[r²SCAN] Re4TiW5 (space group R-3m): density = 18.49 g/cm³, energy above competing phases = 23 meV/atom, cohesive energy = 7.61 eV/atom, states at Fermi level = 0.53 per eV per atom